First-principles data

* bare, siloxane-bridged (0001) surface of α-quartz SiO₂, reaction H2 → H* + H* (dissociative adsorption), 1.44 nm² cell: r2SCAN+rVV10 (remark: this method missed its lab check on barriers; another bond may react more easily; may be largely strain) activation energy from the adsorbed state 3.27 eV, energy of the transition state with respect to the infinitely separated reactants 3.23 eV, ΔE‡_rev 0.74 eV
* hydroxylated beta-phase Ga₂O₃(010) carrying 5.8 on-top OH and 5.8 bridging OH per nm², etch step *Ga + *OH + HF(g) + NH3(g) → *Ga-F + H2O(g) + NH3(g) (HF turning OH into H2O, with NH3 as the proton's relay), 1.37 nm² cell: HSE06-D3(BJ)//r2SCAN+rVV10 (remark: not checked against measurements; a barrierless path may exist; a better way to the gas may need less; a higher saddle may lie on the way; no saddle was found) reaction barrier relative to the initial structure of the pathway 2.10 eV, effective activation energy E_a,eff (largest rise from any state to any subsequent state, desorption included) 2.10 eV